Calculated properties

Formula & Symmetry & Theory & Result \\
\hline
ordered AlAs$_{0.75}$Sb$_{0.25}$ & R3m & PBEsol & a 4.100 Å; c-axis lattice parameter 40.20 Å; ρ 3.868 g/cm³; average nearest-neighbor distance 2.481 Å; shortest Sb–neighbor distance in the first coordination shell 2.583 Å; largest Sb–ligand distance in the first coordination shell 2.649 Å \\
hexagonal Co$_3$NaB & P6/mmm & PBE & a 5.170 Å; c-axis lattice parameter 5.025 Å \\